We ran G0W0 for the filled bands (from r²SCAN, with r²SCAN's spin-orbit coupling) on CaS4Y2 (Pnma) and found that its calculated band gap by G0W0 is 3.12 eV, its width of the top group of valence bands by G0W0 is 3.86 eV and its calculated excess of G0W0's gap over the width of the top valence bands is -0.74 eV.